Calculated properties

TiFeGe [Pnma] was studied in r2SCAN, where its max. atomic moment equals 2.48 μ_B, its magnetization equals 0.55 T, its spin polarization ratio at the Fermi energy (absolute value) equals 43 % and its lowest energy among non-FM spin configurations, referenced to FM equals 44 meV per magnetic atom.

In2B [C2/m] was studied in PET-MAD, harmonic, on a structure that the potential relaxed and DFT didn't, where its lowest Γ-point optical phonon frequency from a machine-learned potential (negative if imaginary) equals -47 cm^-1, its ML-potential frequency of the top Gamma-point phonon excluding the LO shift equals 998 cm^-1, its minimum phonon frequency over cell-doubling q-points with a machine-learned interatomic potential (negative values denote imaginary frequencies) equals -47 cm^-1, its most negative phonon frequency (MLIP, 0 if no imaginary modes) equals -47 cm^-1 and its highest phonon frequency from a machine-learned interatomic potential equals 1012 cm^-1.

ScTeI7 [P-1] was studied in r2SCAN+rVV10, where its volume equals 40 Å³ per atom.

cobalt monoboride [Cmcm] was studied in r2SCAN (remark: the magnetic order is undecided), where its max. atomic moment equals 0.24 μ_B, its magnetization equals 0.00 T, its spin polarization ratio at the Fermi energy (absolute value) equals 0.00 % and its lowest energy among non-FM spin configurations, referenced to FM equals 0.0 meV per magnetic atom.

Li2BeF4 [Fd-3m] was studied in r2SCAN, where its density equals 2.85 g cm⁻³, its ΔE vs. competing phases equals 11 meV/atom and its E_coh equals 4.82 eV per atom.

Within HSE06, with r2SCAN's spin-orbit correction, SrCu2S2 [I41/amd] is found to have a computed absorber band gap in the cell of 3.06 eV.

Au7Sn2C [P-1] was studied in r2SCAN, where its ΔH_f equals 0.0 eV per atom.

Within r2SCAN, cesium triiodogermanate [P212121] is found to have a K_0 of 9 GPa.

SrCrSnAs2 [Pbcm] was studied in r2SCAN, where its volume equals 25 Å³ per atom.

Within PBEsol, the (201) surface of Ta2CoB2 [P4/mbm] is found to have a surface energy γ of 3.1 J m-2.

Zr2Zn2Sn [P63/mmc] was studied in r2SCAN, where its magnetization M equals 0.0 μB per atom.

Within r2SCAN+rVV10, NiCoMoS4 [R3m] is found to have a max. atomic moment of 0.85 μ_B, a magnetization of 0.00 T, a spin polarization ratio at the Fermi energy (absolute value) of 0.00 % and a lowest energy among non-FM spin configurations, referenced to FM of -14.6 meV per magnetic atom.

AgC2Sb [Cc] was studied in r2SCAN+rVV10, where its magnetization M equals 0.0 μB per atom.

LiMn2Ge [Fm-3m] was studied in r2SCAN, where its max. atomic moment equals 3.69 μ_B, its magnetization equals 0.00 T, its spin polarization ratio at the Fermi energy (absolute value) equals 0.00 % and its lowest energy among non-FM spin configurations, referenced to FM equals -113 meV per magnetic atom.

Within r2SCAN+rVV10, YSe2F [P4/nbm] is found to have a density of 4.97 g cm⁻³, a ΔE vs. competing phases of 116 meV/atom and an E_coh of 4.98 eV per atom.

K4BN2Cl [P21/c] was studied in r2SCAN, where its volume equals 24 Å³ per atom.